Simulation summary

Crystal	Case	Method	Remark	Initial-state chemical shift of the Ga 1s binding energy from its mean in the defect-free film [eV]	Ga 1s binding energy shift without final-state effects, relative to the same atom in the absence of the defect [eV]
amorphous Ga₂O₃	Ga atom (bonded to 4 O; 3.59 Å from the defect) at an O vacancy holding two H (charge 0; as two H on metals; the missing O was bonded to 3 Ga; nearest metals Ga at 1.7 Å, Ga at 2.1 Å, Ga at 2.9 Å, Ga at 3.2 Å and Ga at 3.5 Å)	r2SCAN	not checked against measurements; a learned potential made the glass; with the core hole its sign may differ	0.42	0.04